Computed values

Na₂InPuF₈ (sodium indium plutonium fluoride) in Pmmm was studied in r²SCAN, where its mean atomic volume equals 13.2 A^3/atom.
Na₆HgF₁₂ (sodium mercury fluoride) in R3̄ was studied in r²SCAN, where its mean atomic volume equals 13.9 A^3/atom.
CaMnNiP₂ (calcium manganese nickel phosphide) in I4̄m2 was studied in r²SCAN, where its mean atomic volume equals 15.2 A^3/atom.
Within r²SCAN, intermetallic TiNbCu₂Sn₄ in P4mm is found to have a mean atomic volume of 18.6 A^3/atom.